Simulation summary

Compound	Symmetry	Case	Method	Remark	Result
α-AlF3(01-12), five-coordinated site	-	ligand transfer F* + AlCl(CH3)2 → Cl* + AlF(CH3)2, which hands Cl to a top Al atom (originally bonded to 5 F), 1.92 nm² cell	RPBE//r2SCAN+rVV10	not checked against measurements	energy of the most strongly bound state found relative to the separated reactants -1.46 eV
Si(100)-(2×1), with one NH2 and one H on each dimer, and every NH2 on the same side of the row	-	band of the Hf-Cl stretch of Cl bonded to Hf (the lower in wavenumber of 2 such; one mode per cell) at the reacting site after the step N-H* + HfCl4 → N-HfCl3* + HCl, 1.2 nm² cell	rev-vdW-DF2	the product may have lower forms; less sure, as it couples to atoms that were held	ω_harm 298 cm⁻¹
reaction Ir(EtCp)(chd)* → Ir(chd)* + (EtCp)* on Ir(111) precovered with 3.7 NH per nm²	-	1.61 nm² cell, chd: 1,3-cyclohexadiene	harmonic transition-state theory on r2SCAN+rVV10//rev-vdW-DF2	the same calculation in rev-vdW-DF2 missed its lab check on clean surfaces' barriers; the layer has a lower arrangement that the search missed; the search may have missed a lower arrangement of the layer; DFT didn't follow the whole path; the saddle is mainly another motion than the bond's breaking; may be too fast, as any rise to the separated fragments isn't counted	200 °C forward rate constant, log10(k/s⁻¹) 4.1; 300 °C forward rate constant, log10(k/s⁻¹) 5.4; 400 °C forward rate constant, log10(k/s⁻¹) 6.4
elementary step MoBr4* → MoBr3* + Br* on the Si termination of tetragonal MoSi2(112) at 8.1 nm⁻² Cl precoverage	-	1.24 nm² cell	rev-vdW-DF2	this method missed its lab check on clean surfaces' barriers; the surface itself rearranges; the layer has a lower arrangement that the search missed; the saddle has no imaginary mode on a rigid slab; the layer rearranges into a higher form than its reference, and a lower one may exist; may include a further rebuilding of the surface	E_a from the adsorbed reactant 1.17 eV
Ta substituting for W in amorphous W50Si20N30	-	mean over sites	RPBE on r2SCAN geometries	not checked against measurements; a learned potential made the glass; some hops don't start from their lowest state; sites were chosen for an easy hop of the host's atom	vacancy binding energy, E_b, with a neighbouring W vacancy (positive if attractive) 0.10 eV; jump barrier into an adjacent tungsten vacancy 0.97 eV; relative activation energy for vacancy hopping vs W (barrier difference less binding) -0.27 eV
ZrSiO4	I41/amd, No. 141	pair made of substitutional La on the Zr site and the H interstitial, in its lowest form at each charge	DD-r2SCAN	not checked against measurements	defect relaxation volume for q = 0 18.9 Å3; slope of the defect formation energy versus biaxial strain in the (001) plane (tensile positive) for charge state 0 -405 meV/%; strain derivative of the defect formation energy for uniaxial stress along [100] (tensile strain positive), charge state 0, minimum over defect orientations -228 meV/%; strain sensitivity of the defect formation energy under [100] uniaxial tensile stress, signed maximum over orientations (q = 0) -157 meV/%
amorphous InGaZnO4 cooled from the melt at 3 K/ps	-	O atom (bonded to 2 In and 2 Zn; 2.75 Å from the defect) at an O vacancy with one H 2.2 Å away (charge -1; as H on metal; the missing O was bonded to 1 In, 1 Ga and 2 Zn; the metals nearest to the vacant site are Ga at 1.7 Å, Zn at 1.8 Å, Zn at 2.3 Å, In at 2.4 Å and Zn at 2.9 Å)	LAK on r2SCAN geometries	such values missed their lab check; a learned potential made the glass; metals trap two of the electrons, and in HSE06 such forms are almost never as stable as charge +1; the sign means little, as η is near 1	NQCC C_Q for ¹⁷O -1.66 MHz
Al(CH3)2Cl* dissociation to Al(CH3)2* and Cl* on the Al/Ir-terminated IrAl(110) surface at a preadsorbed F coverage of 9.8 nm⁻²	-	1.02 nm² cell	rev-vdW-DF2	this method missed its lab check on clean surfaces' barriers; the layer has a lower arrangement that the search missed; the saddle has no imaginary mode on a rigid slab; the surface itself rearranges; the layer rearranges into a higher form than its reference, and a lower one may exist; the search may have missed a lower arrangement of the layer; may include a further rebuilding of the surface; it binds differently on the clean surface; the clean surface's value is doubtful	transition-state energy relative to that on the clean surface, both referenced to the gas phase -1.06 eV
bare rutile TiO2(110)	-	surface O atom (bonded to H and 2 Ti; level with the adsorbate-free surface's top heavy atom) beside the adsorbed product of the step H2O → OH* + H* (H2O dissociates at a bond to H), coverage 0.87 per nm²	r2SCAN ΔSCF on r2SCAN+rVV10 geometries	the product may have lower forms	E_B(O 1s) (adsorbate-free surface E_vac = 0, calibrated to one experimental line) 537.32 eV; E_B(O 1s) − E_B(substrate O 1s) 1.27 eV; initial-state O 1s chemical shift referenced to the substrate signal -0.02 eV; screening component of the substrate-referenced oxygen 1s binding-energy shift 1.29 eV
biaxially strained (+3.0%) clean Si(001)-(2×1)	-	neutral S atom on Si's site, 2.51 nm² cell	r2SCAN+rVV10	a bare dimer is flat rather than buckled in some state; its electronic state is in doubt; on this stretched face a flat dimer may be lower; the reference's carrier lies at the surface, so it depends on that one's depth	mean S–host bond length in the fourth atomic layer (between the dimer rows) 2.51 Å; mean S-host bond distance (S in the 6th atomic layer) 2.48 Å
cubic Y2O3	Ia-3	Al on Y's site next to Zr on Y's site, charge 0, spin 1/2, on the Y site with 6 O at a mean 2.28 Å and the Y site with 6 O at a mean 2.28 Å, about C1 symmetry, nucleus: Y with 6 O at 2.22 to 2.46 Å, 3.79 Å from the atom with the most spin	HSE06	hardly checked against measurements for such a metal; the orbital term is left out, and may be large; the isotropic part lacks core polarization	⁸⁹Y principal hyperfine coupling constant (smallest in magnitude) -39.5 MHz; yttrium-89 principal hyperfine coupling of intermediate magnitude -40.8 MHz; ⁸⁹Y principal hyperfine coupling constant (largest in magnitude) -52.9 MHz
bare α-Al2O3(1-102)	-	ordered monolayer of the sulfonic acid C6H6O3S (R-SO3H → RSO3* + H*, R = phenyl, H* on a surface anion), 2.74 molecules per nm², 2 per cell	r2SCAN+rVV10 on rev-vdW-DF2 geometries	this kind of calculation missed its lab check; such changes were mostly too negative	ΔWF upon coating (vacuum-level offset, band bending not included) -0.78 eV
near-interface V_Ge in a SiO2/Si0.75Ge0.25(001) stack (Si0.75Ge0.25 strained to the Si lattice)	-	6.1 Å into the Si0.75Ge0.25 from interface 2, at a site bonded to 1 Ge + 3 Si	r²SCAN	one site in one model; shallow levels aren't counted; a nearby site is lower; a lower state of another sort isn't counted	stable defect charge at E_F − E_V = 0, with E_V that of Si0.75Ge0.25 0.00 e; stable charge state for the Fermi level at the Si0.75Ge0.25 conduction band minimum -1 e
the gas-phase dissociation NbO(OH)(OiPr)2 → NbO(OiPr)2 + OH	-	-	B2GP-PLYP-D3(BJ)//ωB97X-D3(BJ)	not checked against measurements	bond dissociation energy D_0 5.16 eV
near-interfacial nitrogen vacancy in the Si3N4/GaN(1-100) system	-	3.5 Å into the amorphous Si3N4 from interface 2, at a site bonded to 3 Si, Fermi level at the VBM of GaN, against N2 molecules	HSE06	one site in one model; not checked against measurements	E_form(q = +1) 1.25 eV; E_form(q = 0) 4.82 eV
4H-SiC	P63mc, No. 186	substitutional Re on the Si site, 4H polytype, charge +2, spin 1/2, on the quasi-cubic site of Si, about C1 symmetry, nucleus: C with 3 Si at 1.92 to 1.94 Å and 1 Re at 1.94 Å, 1.94 Å from the atom with the most spin	r2SCAN on HSE06 geometries	in a test radical the isotropic part was over 25% off the all-electron value	isotropic ¹³C hyperfine coupling constant -10.1 MHz; dipolar part of the ¹³C hyperfine interaction, (A∥ − A_iso)/2 3.61 MHz
SiMe4 adsorbed on α-cristobalite SiO2(101) with 4.9 F per nm²	-	coverage 0.61 per nm², intact	r2SCAN+rVV10	-	E_def,surf 0.00 eV; E(adsorbate in adsorbed geometry) − E(relaxed free adsorbate) 0.00 eV; E_int between the deformed adsorbate and surface -0.36 eV; adsorption energy contribution from nonlocal vdW correlation -0.25 eV
rutile GeO2	P42/mnm	Fe on Ge's site, net spin 4 μB at charge 0 and 5 μB at charge -1, in a metastable form at charge 0	HISS	such values missed their lab check	luminescence band width at 0 K for capture of an electron by the defect with charge 0 0.74 eV
interstitial hydrogen in amorphous indium silicon zinc oxide (In:Si:Zn = 3:1:2)	-	charge -1, with H bonded to In at 1.83 Å, Zn at 1.85 Å, and 2.48 Å from the nearest O	r²SCAN	a learned potential made the glass; this method's wavenumbers just missed their lab check	harmonic ν_max of H 1459 cm⁻¹; net Bader charge of H -0.45 e
decomposition of surface-bound MoO2Cl2 to surface-bound MoO2Cl and Cl on Mo(110) with 14.3 coadsorbed Al atoms per nm²	-	1.12 nm² cell	r2SCAN+rVV10//rev-vdW-DF2	the same calculation in rev-vdW-DF2 missed its lab check on clean surfaces' barriers; it may split as it lands	E_a from the adsorbed reactant 0.77 eV
amorphous In-Ga-Zn-O (In:Ga:Zn = 3:1:1)	-	O atom (bonded to 3 In and 1 Ga; 3.70 Å from the defect) at interstitial H (charge -1; as H on metal; nearest metals In at 1.8 Å, In at 2.2 Å, In at 2.8 Å, Ga at 3.6 Å and In at 3.6 Å)	HSE06 on r2SCAN geometries	such values missed their lab check; a learned potential made the glass; the structure isn't a minimum in HSE06; usually not the lowest form at this charge; includes a lasting rearrangement of the glass	NQCC C_Q for ¹⁷O 4.96 MHz
wurtzite ZnO	-	pair made of substitutional N on the O site and the H interstitial, net spin 1 μB at charge +3 and 0 μB at charge +2	DD-r2SCAN	one charge is never the lowest (negative U); the pair isn't bound at some charges	E(2+/3+) - E_VBM 0.74 eV; E_CBM - E(2+/3+) 2.61 eV
gallium zinc oxide (amorphous, 1 Ga per 2 Zn)	-	O vacancy holding one H (charge 0; as H on metal; the missing O was bonded to 3 Ga; nearest metals Ga at 1.7 Å, Ga at 1.9 Å, Ga at 2.3 Å, Zn at 3.4 Å and Zn at 3.7 Å)	LAK on r2SCAN geometries	not checked against measurements; a learned potential made the glass; it may ionize in a larger cell; this form is never the stable one in HSE06	In, Ga and H hyperfine-induced ESR width (SD of the full spectrum about its centre) 130.5 mT; residual In, Ga and H hyperfine-induced ESR width without the dominant nucleus (SD of the full spectrum about its centre) 10.4 mT; participation ratio (PR) of the spin density as a fraction of a roughly 160-atom cell 0.034
F on O's site in amorphous In-Ga-Zn oxide (In:Ga:Zn = 4:1:1)	-	mean over sites	HSE06 (relaxed in HSE06)	a learned potential made the glass; not checked against measurements; a lower hop is often missed; one hop doesn't show how mobile it is	lowest single-hop migration barrier of F, charge +1 1.62 eV
gas-phase conversion of RuHF4 to RuH2F3 via protonolysis by H2 with release of HF	-	-	CCSD(T)//ωB97X-D3(BJ)	the same calculation in ωB97M-V missed its lab check on transition metals' reaction enthalpies; a species has a lower, rearranged form; a species is a high-lying doublet, not what would really form	enthalpy of reaction at 298 K 76.6 kJ/mol
outward N diffusion at the Al-terminated (110) facet of γ-TiAl	-	indices of the four-atom cell, the most weakly bound atom of an adsorbed layer of 4.4 N atoms/nm² (3 per cell), with the others left on the surface, from its most stable site 2.15 to 5 Å deep to that up to 2.15 Å deep	BEEF-vdW + harmonic transition-state theory on rescaled rev-vdW-DF2 geometries and vibrations	not checked against measurements; the shallow and deep sites lie at nearly one depth	log10 k (k in s⁻¹) at 200 °C -8.8; log10 k (k in s⁻¹) at 300 °C -4.9; log10 k (k in s⁻¹) at 400 °C -2.3
boundary diffusion of the substitutional-W/Rh-site-vacancy pair along the Σ3 (112) symmetric tilt boundary with [1-10] tilt axis in CsCl-type RhAl	-	-	r²SCAN	not checked against measurements	defect formation energy at the boundary minus that of the same defect in bulk RhAl -0.76 eV
gaseous MnO3Cl	-	name: chlorotrioxomanganese	binary-encounter-Bethe (BEB) theory on G0W0 levels//ωB97X-D3(BJ)	not checked against measurements	σ_ion (total, electron impact, 15 eV) 0.718 Å²; σ_ion (total, electron impact, 20 eV) 2.83 Å²; σ_ion (total, electron impact, 30 eV) 6.05 Å²; σ_ion (total, electron impact, 50 eV) 9.23 Å²; σ_ion (total, electron impact, 70 eV) 10.3 Å²; σ_ion (total, electron impact, 100 eV) 10.5 Å²
Cl-adsorbed diamond(100) (θ = 4.0 Cl/nm², clean starting surface: 2×1, symmetric dimers)	-	reaction 1/2 Cl2(g) → Cl(surface), 1.01 nm² cell	rev-vdW-DF2//r2SCAN+rVV10	r2SCAN+rVV10 missed its lab check on metals; r2SCAN+rVV10's magnetism here may be an artefact	avg. reaction energy, zero to current coverage -2.13 eV; avg. reaction energy, initial coverage 2.0 nm⁻², final coverage as stated -2.14 eV
interstitial O near the interface of monoclinic HfO2(001) on amorphous SiO2	-	5.5 Å into the amorphous SiO2 from interface 1, bonded to 1 O at charge +2, bonded to 2 Si at charge -2, Fermi level at the VBM of monoclinic HfO2, against O2 molecules	r²SCAN	one site in one model; not converged with the cell's size; its depth differs with its charge; not checked against measurements	E_form(q = -2) 3.55 eV
TiSi	Pnma	(001) surface, FeB-type structure, axes b < c < a, 20.0 Å slab, relaxed in the 1×1 cell, cut between atomic planes 1.28 Å apart, with Ti outermost on both sides	r²SCAN	-	WF 4.0 eV
amorphous In-Ga-Zn-O (In:Ga:Zn = 1:3:6)	-	In atom (neighbours O at 2.05, 2.09, 2.10, 2.18 and 2.24 Å; nearest metal Zn at 2.98 Å; 3.6 Å from the defect) at an O vacancy holding one H (charge 0; as H on metal; the missing O was bonded to 3 In and 1 Zn; nearest metals Zn at 2.3 Å, In at 2.3 Å, In at 2.3 Å, In at 2.6 Å and In at 3.0 Å)	r²SCAN	a learned potential made the glass; it may ionize in a larger cell; this form is never the stable one in HSE06	integrated s spin density within the atom's PAW sphere 0.004 electrons; p-orbital spin population in the atom's PAW sphere 0.000 electrons; spin-up minus spin-down d occupation in the atom's PAW sphere 0.000 electrons